{"compound": "rhombohedral ordered Hf₀.₅Ti₀.₅C", "space_group": "R3̄m", "system": "point defect P_C, substitution level 1/14", "method": "PET-OMat-S (machine-learned potential)", "substitutional energy [eV]": 0.3}
{"compound": "CaF₂ (calcium difluoride)", "system": "(010) slab, about 7 Å thick, with bromine in place of the outermost fluorine", "method": "HSEsol", "calculated Eg [eV]": 6.5}
{"compound": "Ga2PAs", "space_group": "R3m", "system": "S substituting for As (site 2 of 2), 1 in 8", "method": "BLYP+D3", "remark": "doubtful: it includes the strain energy of another functional's geometry", "substitutional energy [eV]": -0.1}
{"compound": "monoclinic In₃Al₃P₄As₂", "space_group": "Cm", "system": "point defect Al_In× (next to 4 P), 36-atom cell, μi = μi(pure element)", "method": "revTPSS", "remark": "doubtful: it includes the strain energy of another functional's geometry", "ΔEf [eV]": -0.9}
{"compound": "rhombohedral MgCdZn₂S₄", "space_group": "R3m", "system": "point defect In_Zn (site 1 of 2), substitution level 1/8", "method": "DFT-PBEsol", "lattice parameter along the a axis [Å]": 3.963, "lattice constant c [Å]": 38.79, "mean dopant–neighbour distance over the 4 closest atoms [Å]": 2.567, "relative variation of the volume per atom [%]": 2.749}
{"compound": "Sb3Ga3Se6Te2S", "system": "sheet", "method": "HSE06@PBE", "remark": "doubtful", "electron affinity [eV]": 4.2}
{"compound": "TiCoBi", "space_group": "F-43m", "method": "DFT-r2SCAN", "volume [Å3/atom]": 18}
{"compound": "cubic MgLiBi", "space_group": "F4̄3m", "system": "(110)-oriented surface, film 4.6 angstroms in thickness", "method": "DFT-PBEsol", "remark": "doubtful: the cells may differ in a second way, such as a distortion that only some of them made, so their differences needn't come from the stated change", "electron affinity [eV]": 3.2}